Relaxed structures from a DFT study of Ge at the Σ5 (210)[001] symmetric tilt grain boundary in fcc Rh

They can include metastable forms and reference structures, such as a clean host or a free molecule. Learned potentials proposed many of the starting structures, and made any amorphous part.

A slab (GeRh149, net moment 7.8 μB), relaxed in r2SCAN with the first 25 atoms held:
150
Lattice="9.5015 -4.2492 0 0 8.4984 0 0 0 37.74" pbc="T T F"
Rh 8.548 -3.457 17.471
Rh 2.847 0.792 17.471
Rh 6.647 0.792 17.471
Rh 0.946 5.041 17.471
Rh 4.747 5.041 17.471
Rh 6.647 -1.758 18.122
Rh 0.947 2.491 18.122
Rh 4.747 2.491 18.122
Rh 8.548 2.491 18.122
Rh 2.847 6.74 18.122
Rh 0.947 0.028 19.313
Rh 4.747 0.028 19.313
Rh 8.548 0.028 19.313
Rh 2.847 4.278 19.313
Rh 6.647 4.278 19.313
Rh 6.647 -1.56 20.485
Rh 0.947 2.688 20.485
Rh 4.747 2.688 20.485
Rh 8.548 2.688 20.485
Rh 2.847 6.938 20.485
Rh 8.548 -3.306 21.118
Rh 2.847 0.943 21.118
Rh 6.647 0.943 21.118
Rh 0.946 5.192 21.118
Rh 4.747 5.192 21.118
Rh 2.845 -0.076 6.494
Rh 6.646 -0.075 6.494
Rh 0.945 4.174 6.494
Rh 4.746 4.174 6.494
Rh 8.546 4.174 6.494
Rh 6.646 -2.635 7.256
Rh 0.945 1.614 7.256
Rh 4.746 1.614 7.256
Rh 8.546 1.614 7.256
Rh 2.845 5.863 7.256
Rh 4.745 -0.954 8.012
Rh 8.545 -0.954 8.012
Rh 2.845 3.295 8.012
Rh 6.645 3.295 8.012
Rh 0.944 7.544 8.012
Rh 8.546 -3.464 8.923
Rh 2.845 0.785 8.923
Rh 6.646 0.785 8.923
Rh 0.945 5.035 8.923
Rh 4.745 5.034 8.923
Rh 6.646 -1.754 9.775
Rh 0.945 2.495 9.775
Rh 4.745 2.495 9.775
Rh 8.546 2.495 9.775
Rh 2.845 6.744 9.775
Rh 0.945 -0.071 10.595
Rh 4.746 -0.071 10.595
Rh 8.547 -0.071 10.595
Rh 2.846 4.179 10.595
Rh 6.646 4.179 10.595
Rh 8.546 -2.623 11.459
Rh 2.845 1.626 11.459
Rh 6.646 1.626 11.459
Rh 0.945 5.875 11.459
Rh 4.746 5.875 11.459
Rh 2.846 -0.931 12.316
Rh 6.647 -0.931 12.316
Rh 0.946 3.318 12.316
Rh 4.747 3.318 12.316
Rh 8.547 3.318 12.316
Rh 0.946 0.76 13.127
Rh 4.746 0.76 13.127
Rh 8.547 0.76 13.127
Rh 2.846 5.01 13.127
Rh 6.646 5.01 13.127
Rh 4.747 -1.781 14.018
Rh 8.547 -1.781 14.017
Rh 2.846 2.468 14.017
Rh 6.647 2.468 14.018
Rh 0.946 6.718 14.017
Rh 2.847 -0.082 14.872
Rh 6.648 -0.082 14.872
Rh 0.947 4.167 14.872
Rh 4.748 4.167 14.872
Rh 8.548 4.167 14.872
Rh 6.647 -2.648 15.671
Rh 0.946 1.601 15.67
Rh 4.746 1.601 15.671
Rh 8.547 1.601 15.67
Rh 2.846 5.851 15.67
Rh 4.747 -0.913 16.567
Rh 8.548 -0.913 16.567
Rh 2.847 3.337 16.567
Rh 6.648 3.337 16.567
Rh 0.947 7.586 16.567
Rh 4.748 -0.756 22.036
Rh 8.547 -0.755 22.035
Rh 2.848 3.494 22.035
Rh 6.646 3.493 22.037
Rh 0.946 7.742 22.037
Rh 6.646 -2.474 22.909
Rh 0.946 1.774 22.905
Rh 4.748 1.775 22.909
Rh 8.548 1.777 22.91
Rh 2.847 6.027 22.91
Rh 2.849 0.092 23.712
Rh 6.65 0.09 23.711
Rh 0.947 4.34 23.715
Rh 4.745 4.34 23.712
Rh 8.546 4.341 23.712
Rh 4.748 -1.616 24.593
Rh 8.542 -1.617 24.593
Rh 2.852 2.632 24.593
Rh 6.645 2.633 24.593
Rh 0.946 6.884 24.597
Rh 0.947 0.941 25.451
Rh 4.748 0.937 25.451
Rh 8.543 0.94 25.457
Rh 2.851 5.189 25.457
Rh 6.645 5.187 25.451
Rh 0.945 3.509 26.227
Rh 6.648 -0.751 26.28
Rh 2.844 -0.748 26.272
Rh 4.744 3.498 26.281
Rh 8.548 3.501 26.272
Rh 8.553 -2.446 27.141
Rh 2.84 1.803 27.141
Rh 6.649 1.806 27.139
Rh 0.945 6.05 27.144
Rh 4.743 6.054 27.139
Rh 0.945 0.115 27.981
Rh 4.756 0.106 27.964
Rh 8.554 0.104 27.988
Rh 2.838 4.354 27.988
Rh 6.636 4.356 27.964
Rh 6.653 -1.604 28.82
Rh 4.739 2.645 28.82
Rh 0.946 2.675 28.797
Rh 8.548 2.663 28.819
Rh 2.844 6.912 28.818
Rh 8.543 -3.328 29.733
Rh 2.848 0.922 29.733
Rh 6.648 0.919 29.708
Rh 0.944 5.176 29.734
Rh 4.743 5.169 29.708
Rh 4.753 -0.768 30.49
Rh 8.551 -0.775 30.518
Rh 2.841 3.476 30.52
Rh 6.638 3.481 30.49
Rh 0.945 7.733 30.498
Rh 6.619 -2.475 31.246
Ge 0.945 1.775 31.151
Rh 4.772 1.774 31.246
Rh 8.528 1.796 31.253
Rh 2.864 6.046 31.252
